Calculated properties

| formula | symmetry | system | theory | remark | electron effective mass m* [mₑ] |
|---|---|---|---|---|---|
| silicon diselenide | P3̄m1 | +2.25% biaxial strain in the (0001) plane, other dimensions held | rVV10 | doubtful: the gap is so narrow that the bands may be inverted | 0.30 |
| Ca2AsI | P3m1 | +2.25% shear strain between [0001] and [1-100] | r²SCAN | doubtful | 0.76 |
| cubic perovskite potassium manganese chloride | - | at 2 GPa | GGA-PBEsol | doubtful | 2.42 |
| NaZnF3 | R3c | - | vdW-DF3-opt2 | - | 0.48 |
| CdGa₄S₇ | C2/c | - | GGA-PBEsol | - | 0.17 |
| Ag₂HfSO₆ | Fm3̄m | at 10 GPa | r²SCAN | - | 0.35 |
| Na₄CdAs₂ | R3̄m | +1.2% biaxial strain in the (0001) plane | r²SCAN | - | 0.18 |
| ordered Zn₀.₈Hg₀.₂Se₀.₂Te₀.₈ | P1 | +2.4% biaxial strain in the (001) plane | GGA-PBEsol | - | 0.05 |